First-principles data

AlBP2 [Pmc21] was studied in PBEsol+D3(BJ) (remark: doubtful: it includes the strain energy of another functional's geometry), where its excess enthalpy over a mechanical mixture of P63mc BP and P63mc AlP equals 204.8 meV per atom.